Compound  Symmetry  Theory  Result
ordered TiI0.5Br1.5  Pmn21  r2SCAN+U+rVV10  first-neighbor distance r(Ti–Br) 2.71 Å; first-neighbor distance r(Ti–I) 2.90 Å
h-HfRuP  -  DFT (r2SCAN)  first-neighbor distance r(Ru–P) 2.46 Å; first-neighbor distance r(Hf–P) 2.66 Å
FeB2O4  P-1  r2SCAN+U  first-neighbor distance r(B–O) 1.44 Å; first-neighbor distance r(Fe–O) 2.10 Å
MnNiAs  P-62m  DFT (r2SCAN)  first-neighbor distance r(Ni–As) 2.36 Å; first-neighbor distance r(Mn–As) 2.55 Å
ordered CdSe0.5S0.5  P3m1  r2SCAN+rVV10  first-neighbor distance r(Cd–S) 2.54 Å; first-neighbor distance r(Cd–Se) 2.62 Å
cubic perovskite CsHgF3  Pm-3m  DFT (r2SCAN)  first-neighbor distance r(Hg–F) 2.29 Å; first-neighbor distance r(Cs–F) 3.24 Å
C3H5AgOS2  P21/c  r2SCAN+rVV10  first-neighbor distance r(H–C) 1.09 Å; first-neighbor distance r(C–O) 1.33 Å; first-neighbor distance r(C–S) 1.70 Å; first-neighbor distance r(Ag–S) 2.51 Å
rock salt barium sulphide  Fm-3m  r2SCAN+rVV10  first-neighbor distance r(Ba–S) 3.20 Å
Pb2CdO2IBr  Cm  r2SCAN+rVV10  first-neighbor distance r(Cd–O) 2.16 Å; first-neighbor distance r(Pb–O) 2.28 Å; first-neighbor distance r(Cd–Br) 2.86 Å; first-neighbor distance r(Cd–I) 3.08 Å
Ca3Pd4As4  Immm  DFT (r2SCAN)  first-neighbor distance r(Pd–As) 2.42 Å; first-neighbor distance r(Ca–Pd) 3.16 Å; first-neighbor distance r(Ca–As) 3.18 Å
K2AgSb3O9  Pn-3  DFT (r2SCAN)  first-neighbor distance r(Sb–O) 1.97 Å; first-neighbor distance r(Ag–O) 2.55 Å; first-neighbor distance r(K–O) 2.68 Å
Ag3NiCl8  C2/m  r2SCAN+U+rVV10  first-neighbor distance r(Ni–Cl) 2.40 Å; first-neighbor distance r(Ag–Cl) 2.44 Å